formula  case  method  remark  energy relative to 0.875 perovskite CaTiO3 + 0.125 perovskite NdAlO3 [meV per formula unit]
CaTiO3 (perovskite, 8 f.u. cell, 1 Nd in place of Ca, 1 Al in place of Ti)  1 SQS cell, stress = 0  DFT (PBEsol)  not checked against measurements; the perovskite cell's tilts and polarity may come from its cation order  19.8